Computed values

[r2SCAN meta-GGA] hafnia (HfO2) in Pca21, H-Al pair (H_i–Al_Hf): binding energy (positive if they attract) (Al_Hf(-1) + H_i(+1) → Al_Hf–H_i(0)) = 0.79 eV, binding energy (positive if they attract) (Al_Hf(-1) + H_i(-1) → Al_Hf–H_i(-2)) = -0.02 eV